Computed values

r²SCAN+rVV10 predicts that In₂CrGeSe₆ (C2/c) has an average volume of indium atoms by Bader partitioning of 20.8 Å3, an average volume of chromium atoms by Bader partitioning of 11.1 Å3, an average volume of germanium atoms by Bader partitioning of 15.3 Å3 and an average volume of selenium atoms by Bader partitioning of 29.8 Å3.